Computed values

BiSn4In10 [I4/m, No. 87], Ag-for-In substitution (8-fold site), 1 out of 20
functional: LDA
density of states N(E) averaged over approximately EF ± 0.4 eV: 0.391 states/eV per atom

Co4FeNb [F-43m, No. 216], neutral missing Nb atom, cell size N_atoms = 24
functional: GGA-PBEsol
density of states N(E) averaged over approximately EF ± 0.4 eV: 1.232 states/eV per atom
spin polarization P close to the Fermi level: -53.58 %
total magnetic moment per cell: 30.38 μB
largest local spin magnetic moment μ_spin: 2.753 μB

Ni5Pd2Pt [Pmm2, No. 25], neutral Pd on the Pt site, cell size N_atoms = 32
functional: EV93
density of states N(E) averaged over approximately EF ± 0.4 eV: 1.376 states/eV per atom
spin polarization P close to the Fermi level: -66.22 %
total magnetic moment per cell: 18.73 μB
largest local spin magnetic moment μ_spin: 0.825 μB

Sr9In3O2 [P-3m1], neutral In-on-Sr antisite (12-fold site), 28-atom cell
functional: r²SCAN
density of states N(E) averaged over approximately EF ± 0.4 eV: 0.717 states/eV per atom

GaCo2Hf [P6_3/mmc, No. 194], W-for-Hf substitution, W doping level: 12.5%
functional: TM
density of states N(E) averaged over approximately EF ± 0.4 eV: 1.064 states/eV per atom

IrTiGe [P-62c, No. 190], Nb-for-Ti substitution, 1 out of 12
functional: r²SCAN
density of states N(E) averaged over approximately EF ± 0.4 eV: 0.367 states/eV per atom

WC-type NbN [P-6m2, No. 187]
functional: HSE12s
density of states N(E) averaged over approximately EF ± 0.4 eV: 0.058 states/eV per atom

PtSTe [Pm, No. 6], Bi-for-Te substitution (site 1 of 4), 1 out of 8
functional: LDA
density of states N(E) averaged over approximately EF ± 0.4 eV: 0.304 states/eV per atom

IrZnIn2 [P63/mmc]
functional: LDA
density of states N(E) averaged over approximately EF ± 0.4 eV: 0.244 states/eV per atom

ZrCrGe [P31m]
functional: r2SCAN+rVV10
density of states N(E) averaged over approximately EF ± 0.4 eV: 0.531 states/eV per atom
spin polarization P close to the Fermi level: -15.76 %
largest local spin magnetic moment μ_spin: 2.630 μB

GaTi4GeN2 [P-6m2, No. 187], Sn-for-Ga substitution, 1 out of 4
functional: r²SCAN
density of states N(E) averaged over approximately EF ± 0.4 eV: 0.489 states/eV per atom

NiCuSn2 [P-3m1], In substituting for Sn, 1 in 18
functional: HISS
density of states N(E) averaged over approximately EF ± 0.4 eV: 0.277 states/eV per atom

InAl2C [C2/m]
functional: GGA-PBEsol
density of states N(E) averaged over approximately EF ± 0.4 eV: 0.146 states/eV per atom
G_Hill: 48.87 GPa
polycrystalline Young's modulus (Hill): 126.5 GPa
Poisson's ratio (Voigt–Reuss–Hill average): 0.295
polycrystalline longitudinal sound velocity: 5.950 km s⁻¹
isotropic aggregate VS: 3.210 km s⁻¹

Zn2Mg7Ca3 [R-3m, No. 166], Au-for-Zn substitution, 1 out of 8
functional: HSE
density of states N(E) averaged over approximately EF ± 0.4 eV: 0.489 states/eV per atom

Bi3Sc8AsTe4 [R-3m, No. 166], P-for-Te substitution (site 1 of 2), 1 out of 8
functional: LDA
density of states N(E) averaged over approximately EF ± 0.4 eV: 0.531 states/eV per atom

PtSc6Te2 [P31m, No. 157], neutral Pt on the Sc site (11-fold site), cell size N_atoms = 27
functional: r²SCAN
density of states N(E) averaged over approximately EF ± 0.4 eV: 0.858 states/eV per atom

Mn2BaAs2O [P4/mmm, No. 123]
functional: MGGAC
density of states N(E) averaged over approximately EF ± 0.4 eV: 0.365 states/eV per atom
largest local spin magnetic moment μ_spin: 3.891 μB

Co3FeY2Si4 [P-4m2, No. 115], Cu-for-Co substitution (site 2 of 3), 1 out of 12
functional: HSE
density of states N(E) averaged over approximately EF ± 0.4 eV: 0.289 states/eV per atom

CoFeLaAsN [Cmc2_1, No. 36]
functional: optPBE-vdW
density of states N(E) averaged over approximately EF ± 0.4 eV: 0.880 states/eV per atom
spin polarization P close to the Fermi level: 8.08 %
largest local spin magnetic moment μ_spin: 0.578 μB

Ta4Ba3O12 [Im-3m, No. 229]
functional: GGA-PBEsol
density of states N(E) averaged over approximately EF ± 0.4 eV: 0.172 states/eV per atom
G_Hill: 118.0 GPa
polycrystalline Young's modulus (Hill): 296.3 GPa
c11: 418.9 GPa
c12: 94.33 GPa
c44: 95.07 GPa

Pd3MnCa2As4 [P-4m2, No. 115]
functional: BEEF-vdW
density of states N(E) averaged over approximately EF ± 0.4 eV: 0.404 states/eV per atom
spin polarization P close to the Fermi level: 3.86 %
largest local spin magnetic moment μ_spin: 3.649 μB

NbZrSb [Fmmm, No. 69]
functional: r²SCAN
density of states N(E) averaged over approximately EF ± 0.4 eV: 0.505 states/eV per atom
G_Hill: 43.23 GPa
polycrystalline Young's modulus (Hill): 117.1 GPa
Poisson's ratio (Voigt–Reuss–Hill average): 0.354
polycrystalline longitudinal sound velocity: 4.895 km s⁻¹
isotropic aggregate VS: 2.327 km s⁻¹

Zn8PdCa3 [C2/m, No. 12], Cd-for-Ca substitution (16-fold site), 1 out of 9
functional: rev-vdW-DF2
density of states N(E) averaged over approximately EF ± 0.4 eV: 0.392 states/eV per atom

La6RhTe2 [P31m]
functional: HSE
density of states N(E) averaged over approximately EF ± 0.4 eV: 0.787 states/eV per atom